First-principles data

| Crystal | Symmetry | Method | Cell volume per atom [Å^3/atom] |
|---|---|---|---|
| Ti5Sc | C2/c, No. 15 | r²SCAN | 18.0 |